AgSbTeO6 (space group P-31c, #163) by Boltzmann equation in r²SCAN -> fraction of the phonon thermal conductivity carried by interband tunneling at 300 K (r2SCAN BTE) 5.47 %, κ_L anisotropy (max/min) at 300 K from the r²SCAN phonon BTE 5.09, lattice contribution to the thermal conductivity along the least conducting axis at 300 K, calculated by solving the BTE with the r²SCAN functional 1.11 W/m-K, average relative linewidth ⟨Γ/ω⟩ at 300 K from the r2SCAN phonon Boltzmann equation 1.45 %, directionally averaged lattice thermal conductivity κ_L at 300 K from the r2SCAN phonon BTE 4.15 W/m-K
SrCdZn2S4 (space group I-42m, #121) by Boltzmann equation in r²SCAN -> fraction of the phonon thermal conductivity carried by interband tunneling at 300 K (r2SCAN BTE) 8.25 %, κ_L anisotropy (max/min) at 300 K from the r²SCAN phonon BTE 1.63, κ_lat along the lowest-conductivity axis (T = 300 K, r²SCAN) 1.49 W/m-K, average relative linewidth ⟨Γ/ω⟩ at 300 K from the r2SCAN phonon Boltzmann equation 2.92 %, directionally averaged lattice thermal conductivity κ_L at 300 K from the r2SCAN phonon BTE 2.11 W/m-K